Q: What does r2SCAN give for trigonal LaAg8In3 (P3m1, No. 156)?
A: The electric field gradient (EFG) V_zz at lanthanum nuclei is -2.43 ×10²¹ V/m², the η of the EFG at La is 0.00, the La quadrupolar coupling constant C_Q (absolute value) is 12.1 MHz and the highest zero-field quadrupole resonance frequency of the La nuclei is 2.60 MHz.

Task: estimate the r2SCAN result for CaMn3N3 (P21/m).
Answer: relative change in magnetic moment per unit volumetric strain, (dM/M)/(dV/V) 0.80 and bulk modulus 101 GPa

Task: estimate the r²SCAN+rVV10 result for monoclinic Rb2Ce2NpS6 (C2/m, No. 12).
Answer: effective density of states in the valence band at room temperature 8.3e+20 cm⁻³, spacing between the uppermost valence band and the next one of like spin 0.00 eV and energy separation between the spin-up and spin-down valence-band maxima 1.97 eV

Task: estimate the r2SCAN result for monoclinic FeNi4Cu2 (C2/m, No. 12).
Answer: saturation magnetisation μ_0M_s 0.82 T and spin polarization at E_F -64 %

Q: What does r2SCAN give for L12 Ti3Al (Pm-3m, No. 221)?
A: The CIELAB lightness L* is 81, the redness (a*) is -3, the b* is 4 and the CIELAB chroma C* is 5.

Q: What does r²SCAN+rVV10 give for monoclinic Bi2O2Se (C2/c, No. 15)?
A: The average Bader volume of Bi is 20.4 Å^3, the average Bader volume of O is 13.7 Å^3 and the average Bader volume of Se is 30.2 Å^3.

Q: What does r2SCAN give for hexagonal PtIn (P63/mmc, No. 194)?
A: The platinum 5d density of states at the Fermi energy per eV per platinum atom is 0.14, the indium 5s density of states at the Fermi energy per eV per indium atom is 0.085 and the indium 5p density of states at the Fermi energy per eV per indium atom is 0.31.

Task: estimate the r2SCAN result for orthorhombic Ca2Al3O5(OH)3 (Cmce, No. 64).
Answer: average Bader volume of Ca 11.9 Å^3, average Bader volume of Al 3.6 Å^3, average Bader volume of O 16.9 Å^3 and average Bader volume of H 1.9 Å^3

Task: estimate the r2SCAN result for Hf4Nb2Sn3C3 (C2/c).
Answer: V/N 16.7 A^3/atom

Q: What does r2SCAN give for monoclinic Ag2Au3Al2 (C2/m, No. 12)?
A: The average Bader volume of Ag is 19.1 Å^3, the average Bader volume of Au is 22.8 Å^3 and the average Bader volume of Al is 7.6 Å^3.

Task: estimate the r2SCAN result for tetragonal Ti2FePtSb2 (I-42d, No. 122).
Answer: distance to the convex hull 0.0 meV atom⁻¹, cohesion energy 4.83 eV per atom, ρ_calc 8.93 g/cm3 and ΔE_f with SOC -0.686 eV per atom

Task: estimate the r2SCAN result for NaTlP2O6 (C2/c).
Answer: m_e* 0.65 m0